* TiN (space group Fm-3m), Hf migration by the vacancy mechanism, on Ti's site, paired with a vacancy of Ti: r²SCAN (remark: not checked against measurements; activation energies built on it missed their lab check) activation energy for migration in three dimensions 4.73 eV, peak energy of the highest impurity–vacancy exchange step, measured from the most strongly bound impurity–vacancy pair 4.73 eV
* formation of Hf(CH₃O)₃(HCHO) and OH from Hf(CH₃O)₄ and a free O atom via gas-phase abstraction: transition-state theory with Eckart tunneling on ωB97M-V//ωB97X-D3(BJ) (remark: not checked against measurements; overstated, as the saddle lies below the reactants) common logarithm of the limiting high-pressure reaction probability per collision at 100 °C -0.8, common logarithm of the limiting high-pressure reaction probability per collision at 200 °C -1.0, common logarithm of the limiting high-pressure reaction probability per collision at 300 °C -1.1, common logarithm of the limiting high-pressure reaction probability per collision at 400 °C -1.2
* ZnInGaO4 (space group R3m), Nb on Ga's site, ordered model, charge +2, no free-carrier scattering, 1e20 defects/cm³: HSE06 (partly with r2SCAN force constants) + T-matrix and Boltzmann transport (remark: the same calculation in r2SCAN missed its lab check on dopants that give free carriers; the real, disordered material conducts heat much less well) average phonon-defect scattering rate at 1.5 THz due to the mass difference only 0.061 ns⁻¹
* 4H-SiC (space group P6₃mc, hexagonal), B on the C site neighboring Cl on the C site, 4H polytype, charge -1, spin 1/2, on the hexagonal site of C and the quasi-cubic site of C, about C1 symmetry, nucleus: Si with 4 C at 1.89 to 1.90 Å and 1 Si at 2.64 Å, 2.64 Å from the atom with the most spin: PBEsol on HSE06 geometries (remark: the isotropic part lacks core polarization) ²⁹Si a_iso -14.8 MHz, b(²⁹Si) (A∥ = a + 2b) -1.58 MHz
* hydroxyl-covered monoclinic HfO₂(1̄11) with OH densities of 2.3 nm⁻² (terminal) and 2.3 nm⁻² (bridging), F atom (bonded to S; 2.4 Å above the adsorbate-free surface's top heavy atom; one of 2 alike) of intact adsorbed SF4, adsorbate coverage of 0.76 per nm²: r2SCAN+rVV10 (remark: partly dissociated, with a bond stretched by over 18%; at best metastable, as a reacted form is lower) length of the F–S bond 1.60 Å
* N_O + H near the interface of amorphous HfO₂ on amorphous In₃GaZn₂O₈, 0.5 Å from interface 1 on the amorphous In₃GaZn₂O₈ side: HISS (remark: one site in one model; the passivant doesn't stay bonded at the defect; not checked against measurements) binding energy of H relative to a free H atom (positive if bound), charge state +1 before and after binding 3.88 eV
* ZnSe (F-43m) with Cl on 1.56% of the Se sites (3.4×10²⁰ cm⁻³), periodic array of neutral dopants, at the undoped r2SCAN lattice, no spin-orbit coupling: TASK on r2SCAN geometries (remark: the same calculation in HSE06 missed its lab check) theoretical ΔEg on doping (host-like band edges) -0.040 eV
* bare, distorted (100) surface of cubic TaN, C atom (bonded to 2 H and 2 C; 2.9 Å above the adsorbate-free surface's top heavy atom) of intact adsorbed Ru(EtCp)2, adsorbate coverage of 0.65 per nm²: RPBE ΔSCF on r2SCAN+rVV10 geometries (remark: not checked against measurements; the thin slab distorts; the surface is metastable, as it has a lower form; a lower magnetic state wasn't used; partly dissociated, with a bond stretched by over 18%; the slab is probably too thin, so it may be 0.4 eV off; a bond of the surface opens) core-level C 1s binding-energy shift (relative to C bonded to 2 H and 2 C in gaseous Ru(EtCp)2, after adding the adsorbate-free surface's work function) -1.71 eV
* diffusion of the Si self-interstitial along the coincidence interface of tetragonal MoSi2(110) with TiN(001), 6:12 lattice match, 1.7° rotation, strains of 2.7% and -3.8% in TiN: GGA-PBEsol (remark: the same calculation in r2SCAN missed its lab check; an idealized interface) ΔEm ([1̄11]) 0.78 eV, Em in the plane, perpendicular to [1̄11] 0.78 eV, lowest-direction migration energy relative to bulk 0.37 eV, migration barrier in the easiest direction minus the bulk's, plus the segregation energy -3.24 eV
* clean Mo(110), band of the antisymmetric C-H stretch of CH3 bonded to C (4 modes per cell) at the reacting site after the step AlMe2(OiPr) → AlMe(OiPr)* + Me*, 1.1 nm² per periodic cell: rev-vdW-DF2 (remark: not checked against measurements; the product may have lower forms) infrared band strength per cell for out-of-plane polarisation 11 km/mol
* HfZrO₄ (space group Pc, monoclinic), Al on the Hf site neighboring La on the Hf site, polar orthorhombic phase, Hf and Zr in alternate (001) planes, charge -1, spin 1/2, about C1 symmetry, nucleus: O with 1 Al at 1.88 Å, 1 Zr at 2.28 Å and 1 La at 2.60 Å, with the most spin: PBEsol on HSE06 geometries (remark: this charge is never the stable one) ¹⁷O isotropic hyperfine coupling constant -38.1 MHz, ¹⁷O anisotropic HFCC A_aniso (A∥ = A_iso + 2A_aniso) -79.6 MHz, electric quadrupole interaction constant eQV_zz/h of O-17 -7.67 MHz, site spin magnetisation (Voronoi-cell integration) 0.526 electrons
* Zr–O bond cleavage by HCl in the zirconium silicate cluster model ZrF₃-OSi(OH)₃ in aqueous solution, pathway via initial coordination of the entering group to the metal, an alternative to the lowest one located, 3 additional explicit waters, preassembled etchant at 1 mol/L: r2SCAN-D4/SMD//B3LYP-D4 (remark: this method missed its lab check; the metal has fewer neighbors than in many solids, so may react far more easily than its film; the metal may hold too few waters; ωB97M-V's barriers on metals are below measured ones; forms with a further bridge, which can be much lower, were left out) largest free energy barrier at 25 °C measured from the reactants or any preceding minimum 41.9 kJ mol⁻¹
* zircon-type HfSiO₄, La on the Hf site neighboring Ti on the Hf site, charge +1, spin 1, about C1 symmetry, nucleus: Hf with 8 O at 2.04 to 2.29 Å, 8.56 Å from the atom with the most spin: r2SCAN on HSE06 geometries (remark: the isotropic part lacks core polarization) Hf-177 isotropic HFCC -8.02 MHz, ¹⁷⁷Hf anisotropic hyperfine parameter b (A∥ = a + 2b) -0.27 MHz
* non-crystalline In–Ga–Zn oxide with [In]:[Ga]:[Zn] = 1:1:2, O atom (bonded to 2 Ga and 1 Zn; to 2 Ga without the defect; 2.87 Å from the defect) at an O vacancy with one H 4.8 Å away (charge -1; as H on metal; the missing O was bonded to 1 In and 2 Zn; the metals nearest to the vacant site are In at 1.4 Å, Zn at 2.0 Å, Zn at 2.5 Å, Zn at 3.1 Å and Zn at 3.3 Å): r²SCAN (remark: such values missed their lab check; a learned potential made the glass; metals trap two of the electrons, and in HSE06 such forms are almost never as stable as charge +1) ¹⁷O QCC (C_Q) 5.05 MHz, EFG tensor asymmetry 0.63
* monoclinic ZrO2 (space group P21/c), Hf on Zr's site next to La on Zr's site, charge -1, atom: O with 2 Zr at 2.13 to 2.20 Å, 1 Hf at 2.14 Å and 1 La at 2.33 Å, 2.1 Å from the defect: r²SCAN ground-state Bader charge of O -1.35 e, shift in the QTAIM atomic charge of O from its value in the defect-free crystal 0.01 e
* amorphous indium zinc oxide with an atomic In:Zn ratio of 1:3, Zn atom (bonded to 4 O; to 5 O without the defect; 2.14 Å from the defect) at an O vacancy holding one H (charge -1; as H on metal; the missing O was bonded to 1 In and 3 Zn; nearest metals Zn at 1.3 Å, In at 2.0 Å, Zn at 2.1 Å, Zn at 2.3 Å and Zn at 3.1 Å): r²SCAN (remark: not checked against measurements; a learned potential made the glass; it may ionize in a larger cell; metals trap two of the electrons, and in HSE06 such forms are almost never as stable as charge +1; without the cell's charged background, about 0.2 eV higher per unit of positive charge; with the core hole its sign may differ) initial-state contribution to the Zn 1s binding energy shift from the average over Zn atoms in the defect-free film 0.18 eV, Zn 1s binding energy shift without final-state effects, relative to the same atom in the absence of the defect 0.59 eV
* bare CoSi2(111), ending in a Si-Co-Si trilayer, Ti atom (in I3Ti; bonded to 3 I, and to 4 Si and 3 Co of the surface) of reacted TiI4 (split into I3Ti (on Co and Si) and I (on Co and Si)), coverage 0.91 per nm²: r2SCAN ΔSCF on r2SCAN+rVV10 geometries (remark: its lab check passed, but had no case like this; its calibration, in a metal, may not carry over; other products may be lower; less sure for a transition metal in a compound) Ti 2p3/2 core-level binding energy relative to EF (calibrated against one experimental peak) 454.30 eV
* gaseous VCl3(NEt2), name: trichloro(diethylamido)vanadium: ωB97M-V//ωB97X-D3(BJ) (remark: spin-contaminated; the ion is at best metastable) change in cation energy upon geometry optimization from the neutral structure -0.25 eV
* fcc-Rh(111)/melt-quenched-Ta₂N/fcc-Rh(111) stack with a barrier of about 10 Å, lowest total energy of 3 small trial structures, bottom layer first, close-packed directions parallel, both leads aligned with one another: GGA-PBEsol (remark: the same calculation in r2SCAN missed its lab check; a learned potential made the glass; the film has at least partly crystallized) rigid-separation work at the weakest cleavage plane 3.84 J/m^2, relaxed W_sep, weakest rigid-cut plane 3.57 J/m^2, unrelaxed work of separation of the lower Rh/Ta₂N interface 6.43 J/m^2, rigid work of adhesion of the Ta₂N/top Rh interface 6.69 J/m^2
* sapphire (Al₂O₃), Cl on the O site neighboring La on the Al site, charge 0, spin 1/2, about C1 symmetry, nucleus: Al with 6 O at 1.80 to 2.03 Å, 4.9 Å from the atom with the most spin: r2SCAN on HSE06 geometries (remark: this charge is never the stable one; the isotropic part lacks core polarization) isotropic hyperfine parameter a for ²⁷Al 43.8 MHz, ²⁷Al dipolar hyperfine coupling b (A∥ = a_iso + 2b) 1.16 MHz
* clean wz-ZnO(101̄0) surface, Al atom (in C4H10AlO; bonded to O and C, and to 2 O of the surface) of the adsorbed product of the step AlMe2(OiPr) → AlMe(OiPr)* + Me*, adsorbate coverage of 0.75 per nm²: r2SCAN ΔSCF on r2SCAN+rVV10 geometries (remark: not checked against measurements; the product may have lower forms) Al 2p3/2 core-level binding energy shift ΔEB referenced to Al bonded to O and 2 C in the free Al(CH3)2(OiPr) molecule -0.52 eV, initial-state part of the Al 2p3/2 shift (relative to Al bonded to O and 2 C in gaseous AlMe2(OiPr)) 0.84 eV, screening contribution to the Al 2p3/2 CLS vs. Al bonded to O and 2 C in gas-phase Me2AlOiPr -1.36 eV
* non-crystalline In–Ga–Zn oxide with [In]:[Ga]:[Zn] = 1:3:6, O atom (of a hydroxyl; neighbours Ga at 1.86 Å (which has 4 O), Zn at 1.97 Å (4 O); H at 1.018 Å; 1.02 Å from the defect) at interstitial H (charge +1; as a hydroxyl; nearest metals Ga at 2.2 Å, Zn at 2.3 Å, Zn at 2.3 Å, Zn at 2.7 Å and Zn at 2.8 Å): LAK on r2SCAN geometries (remark: such values missed their lab check; a learned potential made the glass; includes a lasting rearrangement of the glass) ¹⁷O QCC (C_Q) 5.77 MHz, EFG tensor asymmetry 0.18
* a Si vacancy near the interface of HfO2/SiO2 on Si(110), 4.4 Å into the Si from interface 4, the lower (110) face of Si against SiO2, at a site bonded to 4 Si: r²SCAN (remark: one site in one model; one charge is only metastable; the same calculation in HSE06 missed its lab check) E(-1/-2) − EV, with EV of Si 0.83 eV
* (0001) surface of α-quartz SiO₂ with 9.7 geminal silanols per nm², after 6.3 OH/nm² have been substituted by F, one impact of a neutral 50 eV Ar atom, incident along the normal, aimed at a point 0.1 Å from the highest Si atom, on a line that passes 1.10 Å from F 0.1 Å above the top and 1.50 Å from O 0.4 Å below the top, slab at 0 K: r2SCAN+rVV10 on r2SCAN geometries (remark: not checked against measurements; one trajectory, not a mean) permanent energy change of the relaxed substrate and any sputtered or scattered species at rest, referenced to the unbombarded substrate and free projectile 6.88 eV